Calculated properties

When Ti₈NbBi₂ (space group C2/m, #12) is calculated with r²SCAN, the number of electrons in occupied 6p states per Bi atom is 3.8 and the occupied Bi 6p band centre relative to E_F is -3.84 eV.
When Fe₂MoAl (space group P4/mmm, #123) is calculated with r²SCAN, the number of electrons in occupied 3d states per Fe atom is 6.8, the occupied Fe 3d band centre relative to E_F is -2.56 eV, the number of electrons in occupied 4d states per Mo atom is 5.4, the occupied Mo 4d band centre relative to E_F is -2.67 eV, the number of electrons in occupied 3p states per Al atom is 2.5 and the occupied Al 3p band centre relative to E_F is -3.69 eV.